compound, symmetry, system, theory, result
tetragonal CdIn2O4, "I41/amd, tetragonal", "substitutional Tl on the Cd site, 1 in 4", DFT-r2SCAN, lattice parameter along the a axis 6.540 Å; lattice constant c 9.243 Å; average of the 4 shortest interatomic distances from the doping site 2.260 Å; change in average atomic volume 1.527 %
LaAl, Cmcm, -, HISS, "near-Fermi-level density of states (DOS, window half-width ≈ 0.4 eV) 0.447 states/eV per atom"